DFT results

| formula | system | theory | remark | result |
|---|---|---|---|---|
| a-In-Zn-O (cation ratio In:Zn = 1:2) | O atom (bonded to 1 In and 3 Zn; 3.23 Å from the defect) at interstitial H (charge -1; as H on metal; nearest metals Zn at 1.6 Å, In at 1.9 Å, Zn at 2.1 Å, Zn at 2.6 Å and Zn at 3.2 Å) | HSE06 on r2SCAN geometries | such values missed their lab check; a learned potential made the glass; usually not the lowest form at this charge; the sign means little, as η is near 1 | C_Q (e²qQ/h) of ¹⁷O -1.87 MHz |
| (111) face of bare gold | ordered monolayer of the phosphonic acid C6H2F5O3P (R-PO(OH)2 → RPO3H* + ½ H2, R = pentafluorophenyl), areal density 2.75 nm⁻², 1-molecule supercell | optB88-vdW on rev-vdW-DF2 geometries | not checked against measurements; noisy by about 0.05 eV; without the herringbone reconstruction | work function of the bare surface 5.49 eV |
| CH3CH(CH3)OH* → CH3CH(CH2)OH* + H* on Cp-precovered Ir(111) (1.9 Cp/nm²) | simulation cell of 1.61 nm² in the surface plane | rev-vdW-DF2 | this method missed its lab check on clean surfaces' barriers; the layer has a lower arrangement that the search missed | ETS − EIS, with the adsorbed reactant as initial state 0.79 eV; transition-state energy relative to the gas-phase reactant 0.11 eV |
| bare (-111) surface of monoclinic HfO2 | C atom (bonded to 3 H and N; one of 2 alike) of intact adsorbed HNMe2, θ = 0.76 nm⁻² | r2SCAN ΔSCF on r2SCAN+rVV10 geometries | not checked against measurements | C 1s binding-energy shift relative to gas-phase HNMe2 (C bonded to 3 H and N) -0.08 eV; initial-state part of the C 1s shift (relative to C bonded to 3 H and N in gaseous HNMe2) 1.18 eV; final-state (screening) part of the C 1s shift (relative to C bonded to 3 H and N in gaseous HNMe2) -1.26 eV |